Compound & System & Functional & Remark & Result \\
\hline
hydroxylated m-HfO$_2$($\bar{1}$11) with 2.3 terminal and 2.3 bridging OH groups per nm² & reaction O-H* + HfCp2Me2 → O-Hf(C5H5)2Me* + CH4 (first ligand exchange), 1.31 nm² surface cell & r2SCAN+rVV10 & - & transition-state interatomic distance of the H–C bond made in the reaction 1.48 Å; transition-state interatomic distance of the Hf–O bond made in the reaction 2.19 Å; TS bond length of the O–H bond that is cleaved 1.13 Å; TS bond length of the Hf–C bond that is cleaved 2.60 Å; lower-bound estimate of the transition structure's imaginary frequency 788 cm-1 \\
hydroxylated α-cristobalite SiO$_2$(101) with 4.9 single silanols per nm² & reaction Hf-O-H* + ZnEt2 → Hf-O-ZnEt* + C2H6 (next cycle's ligand exchange; following O-H* + HfCl4 → O-HfCl3* + HCl and then O-HfCl3* + H2O → O-HfCl2(OH)* + HCl and then O-HfCl2(OH)* + H2O → O-HfCl(OH)2* + HCl and then O-HfCl(OH)2* + H2O → O-Hf(OH)3* + HCl; the grafted Hf is bonded to one O and one OH of the surface), 1.63 nm² surface cell & r2SCAN+rVV10 & - & transition-state interatomic distance of the H–C bond made in the reaction 1.42 Å; transition-state interatomic distance of the Zn–O bond made in the reaction 2.48 Å; TS bond length of the O–H bond that is cleaved 1.25 Å; TS bond length of the Zn–C bond that is cleaved 2.09 Å; lower-bound estimate of the transition structure's imaginary frequency 1176 cm-1 \\
4H-SiC(11$\bar{2}$0), otherwise H-terminated & reaction CH3* → CH2* + H* (decomposition of an adsorbed fragment; the group's H moves to a surface C atom that is bonded to its site) at two bonded surface atoms (Si-CH3 and bare C), 1.07 nm² surface cell & r2SCAN+rVV10 & - & transition-state interatomic distance of the H–C bond made in the reaction 1.43 Å; TS bond length of the C–H bond that is cleaved 1.47 Å; lower-bound estimate of the transition structure's imaginary frequency 2092 cm-1 \\
amorphous Al2O3 with 7.2 OH per nm² & reaction O-H* + AlMe3 → O-AlMe2* + CH4 (AlMe3 = trimethylaluminium), 1.11 nm² cell & r2SCAN+rVV10 & one patch of a glass that a learned potential made; the slab has a lower form & d$_{TS}$(H–C) of the bond formed in the reaction 1.40 Å; d$_{TS}$(Al–O) of the bond formed in the reaction 3.12 Å; d$_{TS}$(O–H) of the bond cleaved in the reaction 1.27 Å; d$_{TS}$(Al–C) of the bond cleaved in the reaction 2.11 Å; lower bound on the imaginary frequency along the reaction coordinate at the transition state 1044 cm-1; ΔZPE‡ relative to the separated reactants -0.01 eV \\